First-principles data

Formula & Space group & System & Theory & Remark & Result \\
\hline
Ni & Fm-3m & Br migration by the interstitial mechanism, ferromagnetic & r²SCAN + harmonic transition-state theory on rescaled RPBE geometries and vibrations & not checked against measurements; the small cell strains the interstitial, raising its energy; the small cell strains the saddle, raising its energy; this functional tends to overestimate metals' moments; most of the impurity would be trapped at vacancies, so a measured diffusivity would be lower & log10 diffusivity (m²/s, T = 100 °C) -13.5; log10 diffusivity (m²/s, T = 400 °C) -10.8; log10 diffusivity (m²/s, T = 800 °C) -9.5; Arrhenius activation energy E$_{a}$ of diffusion at 400 °C 0.45 eV; log₁₀[D₀/(m² s⁻¹)] at 400 °C -7.4 \\
α-quartz SiO2(10-10) with 7.6 vicinal silanols per nm², after replacing 2.3 OH per nm² by Cl & - & 1.31 nm² cell & r²SCAN+rVV10 & - & avg. Bader partial charge prior to modification, surface Si binding 1 added Cl 3.35 e; post-modification mean Bader charge of surface Si bound to 1 added Cl 3.30 e; pre-modification average Si–O back-bond distance (bonds that remain unbroken) at surface Si sites that bind 1 added Cl 1.620 Å; mean bond distance from surface Si carrying 1 added Cl to its back-bonded O neighbours, intact bonds, after modification 1.609 Å \\
a rearranged form of bare monoclinic ZrO2(001), after replacing 8.4 O per nm² by S & - & 1.07 nm² cell & r²SCAN+rVV10 & a rebuilt layer, which a real surface needn't reach & mean net atomic charge (Bader) of added S with 3 Zr neighbors -1.13 e; mean S-Zr bond length for added sulfur bonded to 3 Zr 2.617 Å \\
the gas-phase protolysis GeCl3OCH3 + CH3OH → GeCl2(OCH3)2 + HCl & - & - & ωB97M-V//ωB97X-D3(BJ) & this method missed its lab check on activation energies & Δ‡H at 298 K (singlet PES, referenced to separated reactants) 55.9 kJ mol⁻¹ \\